DFT results

Crystal; Symmetry; System; Theory; Remark; Surface energy γ [J/m2]
(10-11) V9Os3Ir2B22 surface; P-6m2, no. 187; -; DFT-r2SCAN; -; 3.43
(112) Ni5Pt2 surface; C2/m, no. 12; -; DFT-r2SCAN; -; 1.88
(011) CuAsTe surface; Pnma, no. 62; -; DFT-r2SCAN; -; 0.35
(211) Rh2WO6 surface; P42/mnm, no. 136; -; DFT-r2SCAN; -; 1.57
ZrTiMn4; F-43m; (211) surface; DFT-PBEsol; -; 3.04
(11-20) KNdAg6Sc3NbO12 surface; P312, no. 149; -; DFT-r2SCAN; -; 0.68
(010) AgSbTe surface; P-1, no. 2; -; r2SCAN+rVV10; -; 0.35
(110) TaTcO4 surface; I41md, no. 109; -; DFT-r2SCAN; -; 1.36
Ca3Hf2O7; Cmc21; (110) surface; DFT-r2SCAN; -; 1.25
Sc6Mn3Ni6RuGa2; C2/m; (110) surface; DFT-r2SCAN; -; 1.84
(104) YCrCoSi2 surface; P4/nmm, no. 129; -; DFT-r2SCAN; -; 1.86
(20-23) NaCrTe2 surface; P63/mmc, no. 194; -; DFT-r2SCAN; may be polar; 0.46
Ta6AlBi; F4132; (111) surface; DFT-r2SCAN; -; 1.71
Y2ZrBi2Se; P63/mmc; (21-30) surface; DFT-r2SCAN; -; 0.88
(010) MnTiO4 surface; Pmn21, no. 31; -; r2SCAN+U; -; 0.99
(10-11) Mg3Co2Ru surface; P-3m1, no. 164; -; DFT-PBEsol; -; 1.07
Zr3Os3BeSi2; P-62m; (10-10) surface; DFT-r2SCAN; -; 2.74
(100) Be2Sc2CO3 surface; P21, no. 4; -; DFT-r2SCAN; -; 0.88
RuSb; Pnma; (011) surface; DFT-r2SCAN; -; 1.34
(410) BiHfCl7 surface; Pmc21, no. 26; -; r2SCAN+rVV10; -; 0.12
(01-12) Y2Fe14Co3 surface; R-3m, no. 166; -; DFT-r2SCAN; -; 2.21
(30-1) Co2Mn3SiO10(OH)2 surface; Pm, no. 6; -; r2SCAN+rVV10; may be polar; 1.47
(0001) Mn2Co3 surface; R-3m, no. 166; -; DFT-r2SCAN; -; 2.36
(112) Fe9Si surface; P4/mmm, no. 123; -; DFT-r2SCAN; -; 2.46